Calculated properties

cubic Sc2O3 (space group Ia-3), F on O's site next to a vacancy of Sc, charge -2, on the Sc site with 6 O at 2.12 Å
functional: r2SCAN meta-GGA
remark: such values missed their lab check, which had only other elements
initial-state Sc 2p core-level binding-energy shift relative to the perfect crystal (single atom 2.5 Å from the defect center, lower value of the 2 inequivalent sites at that distance): -0.48 eV
Sc 2p BE shift vs. defect-free bulk in the initial-state approximation (single atom 2.5 Å from the defect centre, higher-valued of 2 environments at this distance): -0.30 eV
Sc 2p binding energy shift relative to defect-free bulk in the initial-state approximation (single atom 2.9 Å from the defect centre): -0.17 eV
Sc 2p binding energy shift relative to defect-free bulk in the initial-state approximation (single atom 3.2 Å from the defect centre): -0.74 eV
Sc 2p binding energy shift relative to defect-free bulk in the initial-state approximation (single atom 3.5 Å from the defect centre): -0.75 eV
initial-state contribution to the Sc 2p XPS binding-energy shift from the pristine crystal, averaged over 2 atoms 4.1 Å from the defect centre: -0.79 eV